Computed values

Formula; Symmetry; Theory; Result
monoclinic La4IrPdTe2; P2/m; r²SCAN+rVV10; "nearest-neighbour La–Ir distance 2.88 Å; nearest-neighbour La–Pd distance 3.00 Å; nearest-neighbour La–Te distance 3.26 Å"
monoclinic Y8C3O2; C2/m; r2SCAN; N(EF) 0.48 per eV per atom
trigonal CsRu(PO4)2; P-3; r2SCAN; in-plane (ab) hole effective mass 3.7 m_e
orthorhombic K2Cu(CO3)2; Fdd2; r²SCAN+U; average spin moment ms per Cu site including the moments it induces 1 Bohr magnetons
rhombohedral Pm6TeO12; R-3; r2SCAN; "in-plane (ab) electron effective mass 0.77 m_e; effective electron mass in the c direction 1.1 m_e"
triclinic Rb2PaNp3O12; P-1; r²SCAN+U; "Rb-site Vzz 1.15 ×10²¹ V/m²; asymmetry parameter η of the Rb EFG tensor 0.09; Rb NQCC (absolute value) 3.72 MHz; maximum rubidium nuclear quadrupole resonance (NQR) frequency 1.86 MHz"
rhombohedral La3Pt2; R-3; r2SCAN; "modulus of rigidity 12.4 GPa; Young's modulus E 34.9 GPa; Poisson ratio 0.41; mass density 9.59 g/cm3; hydrostatic bulk modulus 63.7 GPa; universal anisotropic index 0.24"
monoclinic YSc2HfP4; P2/m; r2SCAN; "ε″ (interband, 0.5 eV) 2.2; ε″ (interband, 0.75 eV) 2.8; ε″ (interband, 1 eV) 4.6; ε″ (interband, 1.25 eV) 7.5; ε″ (interband, 1.5 eV) 8.0; ε″ (interband, 2 eV) 8.9"
monoclinic Cs2Ce2PaSe6; C2/m; r²SCAN+rVV10; "E_hull 15 meV atom⁻¹; cohesive energy of the solid 4.94 eV/atom; mass density 5.08 g/cm3; formation energy with SOC -1.912 eV/atom"
monoclinic Rb2Ce2VSe6; C2/m; r²SCAN+rVV10; "site-projected magnetic moment of Ce 0.37 Bohr magnetons; site-projected magnetic moment of V 2.21 Bohr magnetons"
monoclinic InTi2I6; C2; r²SCAN+U+rVV10; "nearest-neighbour Ti–I distance 2.83 Å; nearest-neighbour In–I distance 3.36 Å"
monoclinic La6Bi2PTe3; C2/m; r²SCAN+rVV10; "N_5d(EF) of La in states/(eV·La atom) 0.62; N_4f(EF) of La in states/(eV·La atom) 0.093; N_6s(EF) of Bi in states/(eV·Bi atom) 0.003; N_6p(EF) of Bi in states/(eV·Bi atom) 0.080; N_3p(EF) of P in states/(eV·P atom) 0.032; N_5s(EF) of Te in states/(eV·Te atom) 0.002"
Na4Tl3CoO8; R-3m; r2SCAN; "Tl 6s PDOS per atom integrated over occupied states 0.8; centroid of the occupied Tl 6s PDOS (E_VBM = 0) -5.70 eV; Tl 6p PDOS per atom integrated over occupied states 0.8; centroid of the occupied Tl 6p PDOS (E_VBM = 0) -3.39 eV; Co 3d PDOS per atom integrated over occupied states 7.2; centroid of the occupied Co 3d PDOS (E_VBM = 0) -1.14 eV"
monoclinic POCl2F; P21/c; r²SCAN with spin–orbit coupling; "valence-band spin splitting 0.00 meV; spin-splitting parameter α of the valence band 0.00 eV Å; spin splitting ΔCB 0.00 meV; SOC-induced spin-splitting parameter α (conduction band) 0.00 eV Å"
SrMgAu4Al2; R-3m; r2SCAN; "average Sr Bader charge 1.44 e; average Mg Bader charge 1.63 e; average Au Bader charge -1.55 e; average Al Bader charge 1.57 e"
Sn3GeSe4; Pm; r²SCAN+rVV10; "valence band DOS mass 0.74 m_e; NV (300 K) 1.6e+19 cm⁻³; E(VB) − E(VB−1) 0.26 eV"
La4IrTe2Se; P2/m; r²SCAN+rVV10; "unscreened intraband plasma energy 2.30 eV; minimum unscreened plasma energy over polarizations 1.84 eV; lowest plasmon frequency 13.43 eV; percentage of solar radiation absorbed by an opaque slab 65 %; T_vis of a 10 nm film 56 %; width of the energy range where the principal components of Re ε differ in sign 0.00 eV"
trigonal HgCdSe2; P3m1; HSE06; theoretical band gap 0.58 eV
orthorhombic Ti5VGa6; Immm; r2SCAN; B0 122 GPa
ErAgP2Se6; P-31c; r²SCAN+rVV10; E(VB) − E(VB−1) 0.00 eV
LiMg3Ag; Cmcm; r2SCAN; "Ag 4d PDOS per atom integrated over occupied states 9.9; occupied Ag 4d band centre relative to EF -5.32 eV"
monoclinic MnFe2Br8; C2/m; r²SCAN+U+rVV10; "electron effective mass along [010] 9.5 m_e; effective electron mass in the c direction 19 m_e"
FrK2CrO4; I-42m; r²SCAN+U; "n-type DOS effective mass 1.6 m_e; effective density of states in the conduction band at 300 K 4.9e+19 cm⁻³; energy of the next same-spin conduction band above the lowest conduction band 1.69 eV; separation between the spin-up and spin-down conduction band minima 0.86 eV; effective mass of holes 4.8 m_e; valence band DOS mass 6.1 m_e"
monoclinic PtAg2Au4; C2/m; r2SCAN; "ε″ (interband, 3 eV) 8.6; ε″ (interband, 5 eV) 5.0"